DFT results

r²SCAN predicts that Mn2S4Ti (Cm) (for T = 300 K) has a phonon frequency below which 50% of the heat is carried of 54 cm⁻¹ and a phonon frequency below which 90% of the heat is carried of 146 cm⁻¹.

r²SCAN+U gives O4WZr (I4_1/amd) (for T = 600 K) a phonon frequency below which 50% of the heat is carried of 105 cm⁻¹ and a phonon frequency below which 90% of the heat is carried of 423 cm⁻¹.

r²SCAN+U predicts that BiMnO5P (P-1) (for T = 600 K) has a phonon frequency below which 50% of the heat is carried of 39 cm⁻¹ and a phonon frequency below which 90% of the heat is carried of 234 cm⁻¹.

r²SCAN+U gives trirutile O6Ta2V (for T = 300 K) a phonon frequency below which 50% of the heat is carried of 77 cm⁻¹ and a phonon frequency below which 90% of the heat is carried of 250 cm⁻¹.

r²SCAN gives AuSc3O6 (P-1) (at 300 K) a phonon frequency below which 50% of the heat is carried of 70 cm⁻¹ and a phonon frequency below which 90% of the heat is carried of 277 cm⁻¹.

r²SCAN gives BaCaSi (Pnma) (at 600 K) a phonon frequency below which 50% of the heat is carried of 34 cm⁻¹ and a phonon frequency below which 90% of the heat is carried of 146 cm⁻¹.

r²SCAN+U gives FeMnO6Ti2 (P1) (for T = 600 K) a phonon frequency below which 50% of the heat is carried of 76 cm⁻¹ and a phonon frequency below which 90% of the heat is carried of 237 cm⁻¹.

r²SCAN predicts that LaSc3S6 (P21/m) (at 600 K) has a phonon frequency below which 50% of the heat is carried of 59 cm⁻¹ and a phonon frequency below which 90% of the heat is carried of 167 cm⁻¹.

r²SCAN predicts that Li3AlSiO5 (Pna21) (at 300 K) has a phonon frequency below which 50% of the heat is carried of 86 cm⁻¹ and a phonon frequency below which 90% of the heat is carried of 193 cm⁻¹.

r²SCAN+rVV10 gives CuInSTe (I2_12_12_1) (for T = 300 K) a phonon frequency below which 50% of the heat is carried of 32 cm⁻¹ and a phonon frequency below which 90% of the heat is carried of 62 cm⁻¹.

r²SCAN+rVV10 gives Cu2MgSiTe4 (I-42m) (for T = 600 K) a phonon frequency below which 50% of the heat is carried of 30 cm⁻¹ and a phonon frequency below which 90% of the heat is carried of 73 cm⁻¹.

r²SCAN+U gives ZnMnF6 (P-31c) (at 600 K) a phonon frequency below which 50% of the heat is carried of 59 cm⁻¹ and a phonon frequency below which 90% of the heat is carried of 213 cm⁻¹.